DFT results

We ran r2SCAN molecular dynamics on the recoil ejection of Cl from the surface of Cl/Mo(100) at a coverage of 10.1 atoms/nm² (outermost Cl atom with 2 Cl-Mo bonds to the surface, 3.985 eV recoil along the outward surface normal, 0.79 nm² cell, 0 K, single trajectory) and found that its perpendicular kinetic energy E$_⊥$ of Cl at 13.12 fs is 3.14 eV, its perpendicular kinetic energy E$_⊥$ of Cl at 24.69 fs is 2.31 eV, its perpendicular kinetic energy E$_⊥$ of Cl at 41.26 fs is 1.54 eV, its perpendicular kinetic energy E$_⊥$ of Cl at 57.94 fs is 1.09 eV and its perpendicular kinetic energy E$_⊥$ of Cl at 81.78 fs is 0.80 eV.
We ran r2SCAN + T-matrix and Boltzmann transport on a Pt interstitial in 4H-carborundum (4H, charge q = 0, n$_{def}$ = 1 × 10²⁰ cm⁻³) (remark: this method missed its lab check) and found that its average inverse relaxation time for phonon-defect scattering at 2 THz (force-constant change ΔK only) is 1.1 ns⁻¹, its average inverse relaxation time for phonon-defect scattering at 3 THz (force-constant change ΔK only) is 9.2 ns⁻¹, its average inverse relaxation time for phonon-defect scattering at 4 THz (force-constant change ΔK only) is 69 ns⁻¹, its average inverse relaxation time for phonon-defect scattering at 6 THz (force-constant change ΔK only) is 170 ns⁻¹, its average inverse relaxation time for phonon-defect scattering at 8 THz (force-constant change ΔK only) is 160 ns⁻¹ and its average inverse relaxation time for phonon-defect scattering at 12 THz (force-constant change ΔK only) is 140 ns⁻¹.
When HF$_2$⁻-induced Si–O bond scission in Si(CH$_3$)(OH)$_2$–OSiH$_3$ (low-k OSG cluster model) in aqueous solution (with 1 more explicit water and 1 M etchant, adduct-forming associative path) is calculated with ωB97M-V/SMD//B3LYP-D4 (remark: this method missed its lab check; the change with temperature is unreliable; with so few waters the barrier may be far off), the overall free-energy barrier ΔG‡ (80 °C, largest climb from the reactants or any earlier minimum) is 61.9 kJ/mol and the lg(k/s⁻¹) per bond from Eyring theory at 80 °C and c(etchant) = 1 mol/L is 3.7.
When an In atom (bonded to 5 O at 2.12 to 2.22 Å) in amorphous InZnO_x (In/Zn = 2/1) (undefected host, quenched structure no. 4) is calculated with r2SCAN with semicore states (remark: such values missed their lab check, which had only other elements; a learned potential made the glass), the indium-115 quadrupolar coupling C_Q is 274 MHz.
When W diffusion along the coincidence interface of Ru(0001) with bcc Ta(110) (domain matching at 6:5 surface unit cells, 19.5° twist, Ta carrying strains of 0.2% and -1.8%) is calculated with r²SCAN (remark: this method missed its lab check; an idealized interface; metastable, as the host can rebuild around the defect), the substitutional tungsten–ruthenium vacancy pair energy relative to the most stable tungsten state there is 1.82 eV.
We ran HSE06 on a regular O atom near the interface of Al2O3 on cation-terminated In0.5Ga0.5As(001) (0.5 Å into the amorphous Al2O3 from interface 1, the upper cation-terminated (001) face of In0.5Ga0.5As against Al2O3, total charge +1, reaction: H in a bond of the channel → H on the interface's O) (remark: one path at one site in one model; the bonds that change differ from those named; the products have a lower arrangement; not checked against measurements) and found that its reverse energy barrier is 0.50 eV and its energy change of the reaction (products minus reactants) is 0.38 eV.
We ran PBEsol on Ti randomly substituted for Ru in hexagonal ruthenium metal (space group P6$_3$/mmc, #194) (N$_{defects}$/N$_{sites}$ = 12.0/100) and found that its smallest nearest-neighbour separation between titanium atoms is 2.71 Å, its shortest Ti–Ru distance is 2.54 Å and its smallest nearest-neighbour separation between ruthenium atoms is 2.56 Å.
When a substitutional Cr atom in germanium-I (at the measured lattice, charge 0, spin 1, about Td symmetry, nucleus: Ge with 3 Ge at 2.45 Å and 1 Cr at 2.48 Å, 2.48 Å from the atom with the most spin, mean of 4 alike) is calculated with PBEsol on HSE06 geometries (remark: may be spin-contaminated; the isotropic part lacks core polarization), the isotropic hyperfine coupling A$_{iso}$ of the ⁷³Ge nucleus is 24.7 MHz and the uniaxial part (A∥ − A$_{iso}$)/2 of the Ge-73 hyperfine tensor is 2.58 MHz.
When La at the Zr position paired with W at the Hf position in ordered Hf$_{0.5}$Zr$_{0.5}$O$_2$ (space group Pc, #7) (polar orthorhombic phase, Hf and Zr in alternate (001) planes, charge -2, spin 3/2, about C1 symmetry, nucleus: Zr with 7 O at 2.05 to 2.22 Å, 3.48 Å from the atom with the most spin) is calculated with r2SCAN on HSE06 geometries (remark: hardly checked against measurements for such a metal; the isotropic part lacks core polarization; in a test radical the isotropic part was over 25% off the all-electron value), the ⁹¹Zr dipolar hyperfine term T (A∥ = a$_{iso}$ + 2T) is -0.29 MHz.
When Ru diffusing by the vacancy mechanism in cubic nickel disilicide (space group Fm$\bar{3}$m, #225) (replacing nickel, with a nickel-site vacancy as its partner) is calculated with RPBE on r2SCAN geometries (remark: not checked against measurements; an upper bound; activation energies built on it missed their lab check), the activation energy for migration in three dimensions is 3.53 eV and the highest saddle-point energy for solute jumps, relative to the most stable solute–vacancy pair is 3.53 eV.
We ran r2SCAN+rVV10//rev-vdW-DF2 on solid Ga2(C8H5F3NO)2(OtBu)4 (C8H5F3NO has SMILES [O-]C(=Cc1ccccn1)C(F)(F)F) (molecular solid, space group: P21/c, formula units per primitive cell: 4, packing: hypothetical, from the Al analog) (remark: the same calculation in rev-vdW-DF2 missed its lab check on differences between like compounds) and found that its static energy of sublimation ΔE$_{sub}$, phonons and molecular vibrations excluded is 177.9 kJ/mol and its heat of sublimation at 298 K (approximated as static energy − 2RT) is 172.9 kJ/mol.
We ran r²SCAN on Be diffusing by the vacancy mechanism in tetragonal niobium trialuminide (space group I4/mmm, #139) (replacing aluminum, with an aluminum-site vacancy as its partner) (remark: not checked against measurements; activation energies built on it missed their lab check) and found that its migration barrier within the (001) plane is 1.28 eV, its upper bound on the 3D migration barrier is 1.30 eV and its highest saddle-point energy for solute jumps, relative to the most stable solute–vacancy pair is 1.28 eV.
We ran PBEsol on Pb on In's site in ZnInGaO4 (space group R3m) (ordered model, charge +1) and found that its d_Pb–O (6 nearest O) is 2.20 Å and its harmonic lead–oxygen stretch constant for the 6 closest oxygen atoms is 5.5 eV/Å².
We ran r2SCAN ΔSCF on r2SCAN+rVV10 geometries on a Ti atom (bonded to 4 O, and to Rh of the surface) of intact adsorbed Ti(OMe)4 on pristine Rh(111) (at a coverage of 1.01/nm²) (remark: not checked against measurements; less sure for a transition metal in a compound) and found that its core-level Ti 2p3/2 binding-energy shift (relative to Ti bonded to 4 O in gaseous Ti(OMe)4, after adding the adsorbate-free surface's work function) is -2.09 eV, its initial-state part of the Ti 2p3/2 shift (relative to Ti bonded to 4 O in gaseous Ti(OMe)4, after adding the adsorbate-free surface's work function) is 1.08 eV and its final-state (screening) part of the Ti 2p3/2 shift (relative to Ti bonded to 4 O in gaseous Ti(OMe)4, after adding the adsorbate-free surface's work function) is -3.17 eV.
When monoclinic (P21/c) Hf0.5Zr0.5O2 with Ga on 3.12% of the cation sites, Sc on 3.12% of the cation sites and compensating vacancies on 1.56% of the O sites (stress-free, one quasi-random Hf15Zr15GaScO63 cell) is calculated with r²SCAN, the average clamped static dielectric constant is 19.1, the minimum principal value of the static relative permittivity tensor at fixed strain is 16.3, the middle eigenvalue of the static dielectric tensor at fixed strain is 19.9 and the largest principal static ε$_r$ at constant strain is 21.0.
We ran LAK on r2SCAN geometries on an O atom (bonded to 1 In and 2 Ga; 3.09 Å from the defect) at an O vacancy (charge +2; the missing O was bonded to 1 In and 2 Ga; nearest metals Ga at 1.7 Å, Ga at 2.3 Å, In at 2.5 Å, Ga at 3.0 Å and Ga at 3.2 Å) in amorphous InGaO_x (In/Ga = 1/5) (remark: such values missed their lab check; a learned potential made the glass) and found that its oxygen-17 quadrupolar coupling C_Q is 4.59 MHz.
When amorphous indium titanium oxide (In:Ti = 5:1 in atomic ratio) with interstitial hydrogen (number of atoms: 155, sample index: 6, Fermi level: CBM, reference: ½H$_2$) is calculated with HISS (remark: a learned potential made the glass; the activation energy is too high, to judge by measurements on In-Ga-Zn oxides), the formation plus migration energy for long-range diffusion, from the lowest-energy site, charge state +1 is 0.56 eV.
We ran PBEsol on r2SCAN geometries on Cd diffusing by the vacancy mechanism in orthorhombic titanium monosilicide (space group Pnma, #62) (substituting for Si, with an Si vacancy partner, cell setting b < c < a) (remark: not checked against measurements) and found that its binding energy of the solute–vacancy pair (positive values mean binding) is 0.14 eV.
We ran HSE06 on r2SCAN geometries on a Ga atom (bonded to 4 O; 3.66 Å from the defect) at an O vacancy (charge 0; the missing O was bonded to 2 In and 2 Zn; nearest metals In at 1.8 Å, In at 1.9 Å, Zn at 2.0 Å, Zn at 2.6 Å and Ga at 3.7 Å) in amorphous In-Ga-Zn oxide (In:Ga:Zn = 5:1:6) (remark: such values missed their lab check; a learned potential made the glass) and found that its ⁷¹Ga quadrupole coupling C_Q (eQV_zz/h) is -11.4 MHz.
When the reaction NH* → H* + N* on Al/Ni-terminated NiAl(110) precovered with 7.5 Al(CH3) per nm² (0.94 nm² cell) is calculated with optB88-vdW//rev-vdW-DF2 (remark: the same calculation in rev-vdW-DF2 missed its lab check on clean surfaces' barriers; an adsorbed state may be short-lived; the barrier may be too high, as the path starts above the reactants' lowest state; the surface itself rearranges; the layer rearranges into a higher form than its reference, and a lower one may exist), the intrinsic activation energy of the surface step, from the adsorbed reactant is 2.81 eV.
When Ba at the Al position in magnesium aluminum oxide spinel (space group Fd$\bar{3}$m, #227) is calculated with HSE06, the shortest Ba–O bond length, q = -1 is 2.39 Å and the Δr(Ba) from the lattice site, q = -1 is 0.05 Å.
When interstitial As in Mg3CdTe4 (space group P-43m) (an ordered alloy, in the growth that favours it most, with chemical potentials relative to the elements of 0 eV for As) is calculated with r2SCAN+rVV10 with HSE06 band edges (remark: a lower state may be missing; an unsure finite-size correction; not checked against measurements), the defect formation energy ΔH$_D$,q (q = +4, E$_F$ = E$_V$) is 1.00 eV.
We ran HISS + one-dimensional multiphonon theory with HSE06 coupling on Cr at the Mg position in cubic magnesia (space group Fm$\bar{3}$m, #225) (μ$_{tot}$(q = +1) = 3 μB, μ$_{tot}$(q = 0) = 4 μB) (remark: from an extrapolated curve; such values missed their lab check badly, and real capture can be far faster) and found that its direct MPE electron capture cross section at 300 K (initial charge +1) is 1.4e-15 cm².
We ran RPBE on rescaled rev-vdW-DF2 geometries on subsurface F_i beneath Co/Si-terminated CoSi(100) (F: 1.3 at./nm², strongest-binding site ≤ 2.15 Å deep) (remark: the same calculation in rev-vdW-DF2 missed its lab check on pure metals) and found that its energy relative to the adsorbed state F* is 5.28 eV.
When a-Si$_2$N$_2$O bearing 1.7 NH$_2$, 3.4 OH and 3.4 NH nm⁻², after adsorption of 3.4 HF nm⁻² (A = 1.18 nm² per surface cell) is calculated with r2SCAN+rVV10 (remark: a rebuilt layer, which a real surface needn't reach; from a provisional projection; one patch of a glass that a learned potential made; the starting surface has a lower form), the mean ICOHP per H-N bond, added H with 1 N neighbors is -9.00 eV and the ICOBI-derived mean bond order of H–N bonds formed by added H having 1 N in the first coordination shell is 0.85.
When a surface Cu atom (bonded to 9 Cu, and to C of the adsorbate; 0.1 Å above the adsorbate-free surface's top heavy atom; one of 2 alike) beside intact adsorbed CF2 on bare Cu(111) (coverage 1.14 per nm²) is calculated with r2SCAN+rVV10, the minimum bond distance r$_{min}$(Cu–Cu) is 2.50 Å, the Cu-Cu bond length (max) is 2.58 Å and the d(Cu–C_ads) is 1.99 Å.
When the gas-phase ligand transfer PtH(CH$_3$)(1,5-cod) + SiH$_4$ → PtH$_2$(1,5-cod) + SiH$_3$CH$_3$ (cod: 1,5-cyclooctadiene) is calculated with ωB97X-D3(BJ), the entropy of reaction at 298 K and 1 bar is 10.1 J/(mol K) and the zero-point vibrational energy contribution to the heat of reaction is 2.8 kJ/mol.
When the recoil ejection of NH3 from the surface of AlN(0001) terminated by NH$_2$ on 75 % and NH$_3$ on 25 % of the top-layer Al atoms (recoil: 2.618 eV to whole NH$_3$, direction: outward normal, surface attachment: 1 N-Al bond, depth of group's N below highest atom: 0.61 Å, cell: 1.00 nm², temperature: 0 K, one trajectory) is calculated with r2SCAN molecular dynamics (remark: may be off, as the trajectory didn't conserve energy well), the local moment μ(NH$_3$) (within atomic spheres, t = 10.3 fs) is 0.00 Bohr magnetons, the local moment μ(NH$_3$) (within atomic spheres, t = 23.8 fs) is 0.00 Bohr magnetons, the local moment μ(NH$_3$) (within atomic spheres, t = 40.3 fs) is 0.00 Bohr magnetons, the local moment μ(NH$_3$) (within atomic spheres, t = 64.3 fs) is 0.00 Bohr magnetons, the local moment μ(NH$_3$) (within atomic spheres, t = 89.8 fs) is 0.00 Bohr magnetons and the local moment μ(NH$_3$) (within atomic spheres, t = 119.8 fs) is 0.00 Bohr magnetons.
When Y migration by the vacancy mechanism in IrAl (space group Pm-3m) (on Al's site, paired with a vacancy of Al) is calculated with r²SCAN (remark: not checked against measurements; the ideal crystal is unstable in this method; activation energies built on it missed their lab check), the activation energy for migration in three dimensions is 2.30 eV and the highest saddle-point energy for solute jumps, relative to the most stable solute–vacancy pair is 2.30 eV.
We ran LAK on r2SCAN geometries on an O atom (bonded to 2 In and 2 Ga; 3.49 Å from the defect) at an O vacancy holding one H (charge -1; as H on metal; the missing O was bonded to 2 In, 1 Ga and 1 Zn; nearest metals In at 1.7 Å, Zn at 2.2 Å, Ga at 2.3 Å, In at 3.1 Å and Ga at 3.4 Å) in amorphous In-Ga-Zn oxide (In:Ga:Zn = 2:3:1) (remark: such values missed their lab check; a learned potential made the glass; it may ionize in a larger cell; metals trap two of the electrons, and in HSE06 such forms are almost never as stable as charge +1) and found that its oxygen-17 quadrupolar coupling C_Q is 3.50 MHz.
When the band of the Si-P stretch of PH2 bonded to Si (mixed with the motion of the slab's own bonds; one mode per cell) at the reacting site after the step PH3(g) → PH2* + H* (at the two atoms of one dimer (bare Si and bare Si)) on adsorbate-free Si$_{0.75}$Ge$_{0.25}$(001)-2×1 (A$_{cell}$ = 2.4 nm²) is calculated with r2SCAN+rVV10 (remark: the product may have lower forms), the harmonic vibrational frequency is 466 cm⁻¹.
When the homogeneous gas-phase protolytic reaction between BH$_2$Br and H$_2$ producing BH$_3$ and HBr is calculated with ωB97M-V//ωB97X-D3(BJ), the 298 K reaction enthalpy is 75.6 kJ/mol, the Δ$_r$G(100 °C, 1 bar) is 71.7 kJ/mol, the Δ$_r$G(200 °C, 1 bar) is 70.9 kJ/mol, the Δ$_r$G(300 °C, 1 bar) is 70.3 kJ/mol and the Δ$_r$G(400 °C, 1 bar) is 69.8 kJ/mol.